First-principles data

melt-quenched amorphous InGaZnO₄ (quench rate 270 K/ps), O atom (bonded to 1 In, 1 Ga and 1 Zn; 3.31 Å from the defect) at an O vacancy holding one H (charge -1; as H on metal; the missing O was bonded to 2 In, 1 Ga and 1 Zn; nearest metals Zn at 1.8 Å, In at 1.8 Å, Ga at 1.9 Å, In at 2.7 Å and Ga at 3.3 Å) | r2SCAN meta-GGA (remark: such values missed their lab check; a learned potential made the glass; it may ionize in a larger cell; metals trap two of the electrons, and in HSE06 such forms are almost never as stable as charge +1; includes a lasting rearrangement of the glass) | ¹⁷O quadrupolar coupling constant C_Q 4.73 MHz | electric field gradient asymmetry parameter 0.29